Computed values

PET-MAD-S 1.6 (machine-learned potential) run on ordered CuIn₀.₅Al₀.₅SeS (P1) finished: bulk elastic modulus = 67 GPa
PET-OMAD-S (machine-learned potential) run on Hf₅NbAu₂ (P4̄m2) finished: bulk elastic modulus = 136 GPa
PET-OMAD-S (machine-learned potential) run on TiNbW₂N₄ (Amm2) finished: bulk elastic modulus = 321 GPa
B3LYP run on HgMg3S3Se (R3m) finished: bulk elastic modulus = 52 GPa
PET-OMAD-S (machine-learned potential) run on ScTiW₄ (F4̄3m) finished: bulk elastic modulus = 203 GPa
GAM run on SrY₂Te₄ (P2/m) finished: bulk elastic modulus = 27 GPa
GGA-PBEsol run on AcAgOSe (P4/nmm) finished: bulk elastic modulus = 73 GPa
PET-MAD-S 1.6 (machine-learned potential) run on Hf2SnGeO8 (Cmmm) finished: bulk elastic modulus = 224 GPa
vdW-DF2 run on Cs₂ZrCl₄Br₂ (C2/m) finished: bulk elastic modulus = 16 GPa
GGA-PBEsol run on Li₂GaScO₄ (P2/m) finished: bulk elastic modulus = 122 GPa
GGA-PBEsol run on SrCoSi (P4/nmm) finished: bulk elastic modulus = 41 GPa
PET-OMAD-S (machine-learned potential) run on LuPtSi (Pnma) finished: bulk elastic modulus = 140 GPa
MACE-MPA-0+D3(BJ) (machine-learned potential) run on MgGa2O4 (Cmcm) finished: bulk elastic modulus = 188 GPa; vs measured: MgGa2O4 (spinel, Fd-3m): bulk modulus 192 GPa (single crystal, 298 K, calculated from measured stiffnesses)
GGA-PBEsol run on TaNbIr4Al6 (I4/mmm) finished: bulk elastic modulus = 207 GPa
GGA-PBEsol run on Sr₂Ca₂Zn₂BiAs₃ (Cm) finished: bulk elastic modulus = 46 GPa
MACE-MPA-0 (machine-learned potential) run on ordered CaAl₀.₅Ga₀.₅SbO₅ (C2) (remark: doubtful: the cell is unstable against strain in DFT) finished: bulk elastic modulus = 103 GPa
PET-OMAD-S (machine-learned potential) run on PbZn4Te5 (Imm2) finished: bulk elastic modulus = 40 GPa
GGA-PBEsol run on CsHgF (P4/nmm) finished: bulk elastic modulus = 19 GPa
SevenNet-l3i5 (machine-learned potential) run on Nb₁₀CoRh (C2/m) finished: bulk elastic modulus = 184 GPa
GGA-PBEsol run on Cd₄Zn₂Se₅Te (P3m1) finished: bulk elastic modulus = 52 GPa
GGA-PBEsol run on CaYAsS (R3m) finished: bulk elastic modulus = 66 GPa
BEEF-vdW run on Sr₂AuO₂Br (R3̄m) finished: bulk elastic modulus = 44 GPa
LDA run on ordered In₀.₅Al₀.₅P₀.₅Sb₀.₅ (Pmc2₁) finished: bulk elastic modulus = 64 GPa
GGA-PBEsol run on Al₈CuIr₃ (P422) finished: bulk elastic modulus = 128 GPa